DFT results

compound & system & functional & remark & log10 of the uptake rate on W(110) over that on Si3N4 (150 °C) & log10 of the uptake rate on W(110) over that on Si3N4 (250 °C) & log10 of the uptake rate on W(110) over that on Si3N4 (350 °C) \\
\hline
uncovered W(110) vs. NH2/NH-terminated amorphous Si3N4 (4.3 and 4.3 per nm² respectively) & initial uptake of tetrakis(dimethylamido)hafnium after the inhibitor CF3COOH (100 Pa; a full layer wherever it stays), P_prec = 10 Pa & transition-state theory on rev-vdW-DF2//r²SCAN+rVV10 (no better than guessing on published processes) & this method missed its lab check on sticking probabilities; first steps on ideal surfaces, not a film's selectivity; one patch of a glass that a learned potential made; the slab has a lower form; this approach missed its lab check on selectivity; uptake on Si3N4 is rough; uptake on W(110) is rough & 23.1 & 20.6 & 18.9 \\